Compound; Space group; Method; Result
Na3Ce2Cl8; C2/m; r²SCAN+U; E_f -2.3 eV/atom
Mg5ZnIn4; P4/mmm; r2SCAN; E_f -0.1 eV/atom
MgRh2Bi; P4/mmm; r2SCAN; absorptive part ε2 of the interband dielectric function averaged from 800 to 2500 nm 22
In3Al2F9; R-3c; r2SCAN; "EFG tensor eigenvalue Vzz for In 4.45 ×10²¹ V/m²; (Vxx − Vyy)/Vzz at the In site 0.75; In quadrupolar coupling magnitude 83.1 MHz; In NQR frequency ν_NQR (highest line) 13.2 MHz; EFG tensor eigenvalue Vzz for Al 0.48 ×10²¹ V/m²; (Vxx − Vyy)/Vzz at the Al site 0.00"
RhPt3Ga; Cmcm; r2SCAN; absorptive part ε2 of the interband dielectric function averaged from 800 to 2500 nm 62
Sn2SeS; Pmn21; r²SCAN+rVV10; "nearest-neighbour bond length d(Sn–S) 2.62 angstrom; nearest-neighbour bond length d(Sn–Se) 2.75 angstrom"
SrCuOSe; P63mc; r2SCAN; DOS at the Fermi level 0.66 per eV per atom
SrCaHf2O6; Pmc21; r2SCAN; "average Sr Bader charge 1.60 e; average Ca Bader charge 1.61 e; average Hf Bader charge 2.69 e; average O Bader charge -1.43 e"